Computed values

According to PBEsol on r2SCAN geometries, an interstitial Fe atom (Fe_i) in molybdenum phosphide (space group P-6m2) has a Fe magnetic moment of 0 Bohr magnetons. According to HISS, O-deficient site (V_O) with added H close to the a-SiO2/a-InGaZnO4 interface (5.6 Å into the a-SiO2 from interface 2) (remark: one site in one model; shallow levels aren't counted; the passivant doesn't stay bonded at the defect) has a q(EF = E_VBM), a-InGaZnO4 of 3 e and a q at EF = E_CBM of amorphous InGaZnO4 of 1 e. According to r2SCAN-D4//ωB97X-D3(BJ), the post-reaction complex of the ligand exchange Nb(CH3)3F2 + Al(CH3)3 → Nb(CH3)4F + Al(CH3)2F in the gas phase (in the singlet electronic state) (remark: not checked against measurements) has a relative enthalpy ΔH at 298 K (isolated reactants taken as zero) of -74.4 kJ mol⁻¹. According to rev-vdW-DF2//r2SCAN+rVV10, the reaction O2 → O* + O* (dissociative adsorption) on clean cobalt (0001) surface (A = 0.84 nm² per surface cell) (remark: not checked against measurements) has a pre-reaction adsorption energy, negative when bound of -1.92 eV and a ΔE_rxn from the separated reactants to the product of -5.17 eV. According to r2SCAN on HSE06 geometries, B on C's site next to Si on C's site in 4H-SiC (space group P63mc) (4H polytype, charge 0, spin 1/2, on the quasi-cubic site of C and the quasi-cubic site of C, about C1 symmetry, nucleus: B with 4 Si at 1.92 to 1.98 Å, part of the defect and with the most spin) has a boron-11 quadrupole coupling constant (QCC) of 1.36 MHz and a spin density integrated over the atom's Voronoi cell of 0.224 electrons. According to r²SCAN, Bi diffusion along the coincidence interface of Rh(111) with Al-terminated α-Al2O3(0001) (matched at 3:1 surface cells, rotated by 30°, Al2O3 strained by -2.2% and -2.2%) (remark: this method missed its lab check; an idealized interface; the cell's two interfaces act on each other across the thin layer) has a migration energy of the Bi–vacancy pair on Rh sites along [-101] of 2.04 eV and a migration energy of the Bi–vacancy pair on Rh sites along [1-21] of 2.04 eV. According to DD-PBE0, low-density a-InGaZnO4 (5.53 g/cm³) with interstitial O (at a site where it rests at charge 0 as a peroxide ion, with O bonded to Zn at 2.06 Å, Ga at 2.28 Å, In at 2.38 Å, and O bonded to Zn at 2.01 Å, In at 2.19 Å) (remark: a learned potential made the glass; not checked against measurements, and a related check on crystals missed; a single hole may be bound too weakly; one site in one model) has an Ec − ε(0/-) of 1.36 eV, an Ec − ε(-/2-) of 1.33 eV, an ε(0/-) − Ev of 2.42 eV and an ε(-/2-) − Ev of 2.44 eV. According to r2SCAN+rVV10 on rescaled r2SCAN geometries, an interstitial S atom (S_i) in platinum dialuminide (space group Fm-3m) (S kicks out one Pt and occupies its site, H2S and H2 partial pressures of 1 bar each, neglecting compound formation) (remark: not checked against measurements; the lowest interstitial has a host atom off its site, which may take a high barrier to reach; in the undisturbed crystal it would dissolve less, bind to vacancies much more strongly and perhaps move faster; beyond the dilute limit, so only a formal value) has a log10 of the sulfur solubility (atoms per host atom) at 100 °C of 1.4, a log10 of the sulfur solubility (atoms per host atom) at 400 °C of 0.0 and a log10 of the sulfur solubility (atoms per host atom) at 800 °C of -0.5. At the DD-PBE0 on HSE06 geometries level, the Zn–vacancy complex (Zn_Al–V_Al) in alpha-alumina (charge -2, spin 1, about C1 symmetry, nucleus: O with 3 Al at 1.82 to 2.01 Å and 1 Zn at 2.15 Å, 4.92 Å from the atom with the most spin) shows an isotropic hyperfine parameter a for ¹⁷O of -16.6 MHz, a ¹⁷O anisotropic hfi parameter (A∥ − a)/2 of -9.25 MHz, a ¹⁷O NQCC of 2.51 MHz and a spin density integrated over the atom's Voronoi cell of 0.104 electrons. At the r²SCAN level, the B self-interstitial (B_i) in zinc-blende boron nitride (charge 0, C2v symmetry, local vibrational mode: the highest of 3, mainly a stretch of N-B) shows a harmonic vibrational wavenumber of 1801 cm-1, a harmonic vibrational frequency with the defect's ¹¹B replaced by ¹⁰B of 1849 cm-1 and a harmonic LVM frequency for ¹⁵N instead of ¹⁴N at one nitrogen located 1.27 Å from the defect boron of 1774 cm-1. At the r²SCAN level, a Ga atom (bonded to 4 O; 2.99 Å from the defect) at an O vacancy (charge +2; the missing O was bonded to 3 Zn; nearest metals Zn at 1.8 Å, Zn at 1.9 Å, Ga at 3.0 Å, Ga at 3.1 Å and Ga at 3.2 Å) in a-GaZnO (Ga:Zn = 1:2) (remark: not checked against measurements; a learned potential made the glass; includes a lasting rearrangement of the glass; without the cell's charged background, about 0.2 eV higher per unit of positive charge; with the core hole its sign may differ) shows an initial-state contribution to the Ga 1s binding energy shift from the average over Ga atoms in the defect-free film of 0.28 eV and an initial-state contribution to the Ga 1s binding energy shift, referenced to the same atom with no defect present of 0.43 eV. At the harmonic transition-state theory on RPBE//rev-vdW-DF2 level, the reaction N2H4* → NH2NH* + H* on Mo(321) precovered with 1.8 acac per nm² (1.67 nm² cell, acac: acetylacetonate) (remark: the layer has a lower arrangement that the search missed; any barrier to entering the layer is left out) shows a base-10 logarithm of the reaction probability per incident gas molecule at 300 °C, if not blocked by the layer of -1.5.